DFT results

At the PET-MAD-S 1.6 (machine-learned potential) level, monoclinic Ca$_2$ZnNAs (P2$_1$/m) shows a ΔE$_f$ of -1.07 eV per atom. According to PBEsol, tetragonal La$_2$PAs (P4/mmm) has a c$_{33}$ of 175.6 GPa, a c$_{44}$ of 30.50 GPa, a ν$_H$ of 0.252, a v$_L$ (polycrystal) of 4.816 km s⁻¹, a transverse sound velocity v$_t$ of the polycrystalline aggregate of 2.773 km s⁻¹ and a Debye temperature Θ$_D$ from the average sound velocity of 303.3 K. According to r2SCAN, the monoclinic intermetallic LaCoAl(100) surface (P2$_1$/c) (9.4 Å slab) has a surface energy σ of 0.95 J m-2. At the HSE06 level, the (101) facet of tetragonal strontium nickel silicide (SrNi$_2$Si$_2$) (I4/mmm) (11.2 Å slab) shows a work function Φ of 4.37 eV.